crystal & case & theory & remark & result \\
\hline
β-trisilicon tetranitride & ($\mathrm{C_{Si}}$–$\mathrm{C_{N}}$) defect complex, charge +1, on the N site with 3 Si at 1.73 Å, atom: C with 3 N at 1.50 to 1.55 Å and 1 C at 1.68 Å, part of the defect & r2SCAN ΔSCF & such values missed their lab check & core-level C 1s binding-energy shift (relative to C on Si's site at charge 0) -0.20 eV; initial-state part of the C 1s shift (relative to C on Si's site at charge 0) -0.07 eV; final-state (screening) part of the C 1s shift (relative to C on Si's site at charge 0) -0.13 eV \\
H$_2$_ads → 2 H_ads on Ir(111) (CH$_2$CHCH$_2$ precoverage = 2.9 nm⁻²) & surface cell area 1.03 nm² & rev-vdW-DF2 & this method missed its lab check on clean surfaces' barriers; the saddle is mainly another motion than the bond's breaking & activation barrier from the adsorbed reactant 0.14 eV; reverse activation barrier from the separately adsorbed products 1.09 eV; energy of the transition state relative to the gas-phase reactant 0.05 eV \\
hydrogenated amorphous carbon (a-C:H) with 36% H (modelled as C96H54) & reaction C=C + H2O → C(OH)-CH of one molecule with one C=C bond, at one 1.34 Å bond picked as typical, with the attacked C bonded to 1 H and 2 C, and the double bond's other C to 3 C at angles of 117° and 126° to the bond, before the molecule comes & r2SCAN+rVV10 & the glass is a bond-switching model & Bader charge of the attacked C 0.12 e; Bader charge of the double bond's other C -0.17 e \\
gaseous LiF⁻ & doublet, anion of: lithium fluoride & ωB97X-D3(BJ) & - & zero-point energy 0.048 eV; harmonic wavenumber 768 cm-1 \\